Simulation summary

Compound, Space group, Functional, C44 [GPa], Poisson's ratio from the Hill-averaged bulk and shear moduli, Aggregate compressional wave velocity VP [km s⁻¹], Polycrystalline transverse sound velocity [km s⁻¹], Debye characteristic temperature from elastic data [K]
Ca2Pd3Cu, R-3m, MACE-MPA-0 (machine-learned potential), 29.16, 0.298, 4.312, 2.314, 289.2
Mg6SnS8, Fm-3m, GGA-PBEsol, 45.99, 0.218, 6.391, 3.838, 476.2
TiPdIrAu, I-4m2, SevenNet-0 (machine-learned potential), 70.30, 0.403, 4.205, 1.692, 228.5
Ir2CuSn, Fm-3m, GGA-PBEsol, 117.4, 0.360, 4.574, 2.136, 292.3